First-principles data

Compound & Space group & Functional & Result \\
\hline
Al₂PdBa & Cmcm & DFT (r2SCAN) & electrons per atom (filled shells, Ba 5p) 6.0; band centre from the Fermi level (filled shells, Ba 5p) -13.90 eV; electrons per atom (filled shells, Pd 4d) 9.4; band centre from the Fermi level (filled shells, Pd 4d) -3.74 eV; electrons per atom (filled shells, Al 3p) 2.5; band centre from the Fermi level (filled shells, Al 3p) -2.53 eV \\
Cs₄BrClF₂ & P2/m & r2SCAN+rVV10 shifted to the HSE06 gap & onset of direct absorption at 1 per μm 6.04 eV; theoretical onset above band gap 0.17 eV; onset of direct absorption at 10 per μm 6.64 eV; direct absorption at 589 nm 0.00 per μm; efficiency of an ideal solar cell 0.5 μm thick by direct absorption 0.0 % \\
LaAgZn2 & Pnma & DFT (r2SCAN) & formation energy -0.3 eV/atom \\
InAg₆Ca₅ & Immm & DFT (r2SCAN) & reflectance (450 nm) 64 %; reflectance (550 nm) 70 %; reflectance (633 nm) 73 %; reflectance (650 nm) 74 % \\